formula & system & theory & remark & result \\
\hline
fluorinated monoclinic HfO2(-111), with 18.3 F per nm² & one impact of a neutral 25 eV F atom, incident along the normal, on a line that passes 1.14 Å from F 1.0 Å above the top and 1.30 Å from Hf 0.5 Å below the top, slab at 0 K & r2SCAN molecular dynamics & one trajectory, not a mean & max. F depth relative to the highest host atom (positive below, negative above) 2.31 Å; closest-approach distance r_min of the projectile to any fluorine atom 1.37 Å; closest-approach distance r_min of the projectile to any hafnium atom 1.71 Å; closest-approach distance r_min of the projectile to any oxygen atom 1.35 Å; maximum O recoil energy in the slab 8.96 eV; maximum Hf recoil energy in the slab 0.66 eV \\
clean Ru(0001) surface & one impact of a neutral 5 eV F atom, incident along the normal, aimed at a point 0.1 Å from the highest Ru atom, on a line that passes 0.10 Å from Ru at the top and 1.48 Å from Ru 2.0 Å below the top, slab at 0 K & r2SCAN molecular dynamics & one trajectory, not a mean & max. F depth relative to the highest host atom (positive below, negative above) -1.37 Å; closest-approach distance r_min of the projectile to any ruthenium atom 1.39 Å \\
clean Mo(110) surface & one impact of a neutral 25 eV F atom, incident along the normal, aimed at a point 0.1 Å from the highest Mo atom, on a line that passes 0.10 Å from Mo at the top and 1.47 Å from Mo 2.1 Å below the top, slab at 0 K & r2SCAN molecular dynamics & one trajectory, not a mean & max. F depth relative to the highest host atom (positive below, negative above) -1.13 Å; closest-approach distance r_min of the projectile to any molybdenum atom 1.16 Å; maximum Mo recoil energy in the slab 13.35 eV \\